Computed values

We ran r2SCAN meta-GGA on SrLaMgIn [P4mm, No. 99] and found that its Bader volume averaged over Sr sites is 23.4 Å³, its Bader volume averaged over La sites is 29.8 Å³, its Bader volume averaged over Mg sites is 36.4 Å³ and its Bader volume averaged over In sites is 43.2 Å³.

We ran r2SCAN meta-GGA on Mg2ZrCu9 [R-3m, No. 166] and found that its unscreened intraband plasma energy is 4.32 eV, its lowest principal unscreened plasma frequency is 4.15 eV, its ħω of the lowest plasmon is 11.56 eV, its Q_LSP (−ε′/ε″) at 633 nm is 0.98, its fraction of incident sunlight absorbed by an opaque specimen is 26 % and its T_lum (film thickness 10 nm) is 30 %.